First-principles data

formula	symmetry	case	functional	remark	substitution energy E$_{sub}$ [eV]
ordered W$_{0.375}$Mo$_{0.625}$	P4mm	Fe$_{Mo}$ center (site 2 of 4), sublattice concentration 1/20	DFT-r2SCAN	-	0.73
Ti$_{2}$Hf$_{2}$CN$_{3}$	P4/mmm	B$_{C}$ center, sublattice concentration 1/4	DFT-r2SCAN	-	0.74
In$_{4}$HfMg$_{3}$	C2/m	Zn$_{Mg}$ center (next to 4 Hf and 8 In), sublattice concentration 1/12	DFT-PBEsol	-	0.12
X1-lanthanum oxyorthosilicate	-	Ba$_{La}$ center (7-fold site), sublattice concentration 1/8	SevenNet-l3i5+D3(BJ) (machine-learned potential)	-	3.74
Hg$_{2}$Cd$_{2}$SeTe$_{3}$	P$\bar{4}$m2	Zn$_{Hg}$ center, sublattice concentration 1/8	DFT-PBEsol	-	-0.48
WMoS3Se	Pmc21	Sb substituting for S (site 3 of 3), 1 in 12	DFT-PBEsol	doubtful: it includes the strain energy of another functional's geometry	2.63
TaTi2O6	P42/mnm	F substituting for O (site 1 of 2), 1 in 24	DFT-HSE06	doubtful: it includes the strain energy of another functional's geometry	-0.46
Ta$_{5}$Te$_{2}$	-	Sb$_{Ta}$ center (next to 13 Ta and 1 Te) in a sheet, sublattice concentration 1/20	MS0	doubtful: it includes the strain energy of another functional's geometry	0.33
B1 hafnium carbide	-	F$_{C}$ center, sublattice concentration 1/16	GAM	doubtful	-3.60
wolframite-type ScNbO4	P2/c	As substituting for Sc, 1 in 4	r²SCAN+D3(BJ)	-	7.91
ZnCu$_{4}$Sr$_{2}$Si$_{3}$	C222	Ga$_{Si}$ center (4-fold site), sublattice concentration 1/9	DFT-HSE06	doubtful: it includes the strain energy of another functional's geometry	-0.14
anatase TiO2	I41/amd	Au substituting for Ti, 1 in 10	DFT (LDA)	doubtful: it includes the strain energy of another functional's geometry	11.24
TiAl3-type InPd$_{3}$	I4/mmm	vanadium substituting for In, sublattice concentration 1/8	MACE-MPA-0 (machine-learned potential)	-	1.02
Cd$_{5}$Rb$_{2}$As$_{4}$	Cmcm	Ag$_{Cd}$ center (site 3 of 3), sublattice concentration 1/20	MACE-MPA-0 (machine-learned potential)	-	0.36
Cd$_{4}$GeSe$_{6}$	Cc	Li$_{Cd}$ center (site 2 of 4), sublattice concentration 1/16	PET-OMat-S (machine-learned potential)	-	-0.52
clinoenstatite-type magnesium metagermanate	-	Ca$_{Mg}$ center (site 2 of 2), sublattice concentration 1/8	DFT-HSE06	doubtful: it includes the strain energy of another functional's geometry	-0.53
SnGe9Si2	Cm	Bi substituting for Ge (site 4 of 9), 1 in 27	DFT-PBEsol	-	1.23
orthorhombic magnesium germanium nitride	-	Bi$_{Ge}$ center, sublattice concentration 1/8	DFT-r2SCAN	-	4.34
InLa$_{3}$Mg$_{2}$	C2/m	Hg$_{In}$ center, sublattice concentration 1/4	SevenNet-l3i5 (machine-learned potential)	-	0.21
Pd$_{5}$Mg$_{2}$P$_{2}$	P4/mmm	Au$_{Pd}$ center (14-fold site), sublattice concentration 1/20	DFT-HSE06	-	0.56
CaGeP$_{2}$O$_{8}$	C2/c	Si$_{Ge}$ center, sublattice concentration 1/4	PET-OMat-S+D3(BJ) (machine-learned potential)	-	-2.95
ZrTi3N4	I4/mmm	C substituting for N (next to 4 Ti and 2 Zr), 1 in 16	DFT-r2SCAN	-	1.60
Fe2PtNi	I4/mmm	Ru substituting for Fe, 1 in 16	DFT-PBEsol	-	0.64
TiNbCo8Cu2	Cm	Zn substituting for Cu (next to 12 Co, 3 Cu and 1 Nb), 1 in 6	MACE-MPA-0 (machine-learned potential)	-	-0.46
tantalum disulfide (TaS$_{2}$)	R$\bar{3}$m	O$_{S}$ center (site 1 of 2), sublattice concentration 1/16	mBEEF	doubtful: it includes the strain energy of another functional's geometry	-2.06
SbSe	P$\bar{3}$m1	Cl$_{Se}$ center (site 3 of 3), sublattice concentration 1/24	MACE-MPA-0+D3(BJ) (machine-learned potential)	-	-0.25
Hf3Si2	P4/mbm	Co substituting for Si, 1 in 12	r²SCAN-L	doubtful: it includes the strain energy of another functional's geometry	1.69
Sc$_{5}$Si$_{3}$	P6$_{3}$/mcm	In$_{Sc}$ center (8-fold site), sublattice concentration 1/30	DFT (LDA)	doubtful: it includes the strain energy of another functional's geometry	1.55
ordered In$_{0.5}$Ga$_{0.5}$Sb	Pmc2$_{1}$	Pb$_{In}$ center, sublattice concentration 1/8	DFT (LDA)	doubtful: it includes the strain energy of another functional's geometry	0.87
α-bismuth selenide	-	Ta$_{Bi}$ center, sublattice concentration 1/14	MACE-MPA-0 (machine-learned potential)	doubtful: it includes the strain energy of another functional's geometry	-0.18
L12 Pt$_{3}$Mn	Pm$\bar{3}$m	Ge$_{Mn}$ center, sublattice concentration 1/8	TM	doubtful: it includes the strain energy of another functional's geometry	0.33
AuIrTi	C2/m	Ag$_{Ir}$ center, sublattice concentration 1/12	PET-OMat-S (machine-learned potential)	-	0.91